Y3BSe6 (space group Cmc21) / HSE / computed lowest direct bandgap 2.42 eV / computed SOC-corrected band gap 2.28 eV
UBa2As3 (space group C2/m) / r2SCAN+rVV10 / computed lowest direct bandgap 0.78 eV / computed SOC-corrected band gap 0.71 eV
IrZrSr2O6 (space group I4/m) / HSE / computed lowest direct bandgap 1.00 eV
Ru2O5 (space group C2/c) / HSE / computed lowest direct bandgap 1.18 eV
Mn2Sc2O7 (space group Fd-3m) / GW (G0W0@r2SCAN) / computed lowest direct bandgap 3.35 eV / computed SOC-corrected band gap 3.15 eV / energy separation between the spin-up and spin-down valence band maxima 0.00 eV / magnitude of the conduction-band-edge exchange splitting 0.42 eV / quasiparticle weight at the valence band maximum 0.71 / CBM quasiparticle weight Z 0.71
MoCl5 (space group P-1) / HSE / computed lowest direct bandgap 1.34 eV
ZnBa2F6 (space group I4/mmm) / HSE / computed lowest direct bandgap 8.12 eV / computed SOC-corrected band gap 7.34 eV
Ca2AcNbN4 (space group Pmn21) / HSE / computed lowest direct bandgap 3.12 eV / computed SOC-corrected band gap 2.94 eV / computed direct gap E_g,dir with spin-orbit coupling included 3.03 eV
Mg2SiS4 (space group I-42m) / r²SCAN / computed lowest direct bandgap 4.41 eV
ReLi3H8 (space group Cm) / HSE / computed lowest direct bandgap 3.44 eV / computed SOC-corrected band gap 3.36 eV / computed direct gap E_g,dir with spin-orbit coupling included 3.47 eV
SrAs2O4 (space group C2) / HSE / computed lowest direct bandgap 5.10 eV / computed SOC-corrected band gap 5.10 eV
RuAgNaCl6 (space group P-31c) / HSE / computed lowest direct bandgap 1.46 eV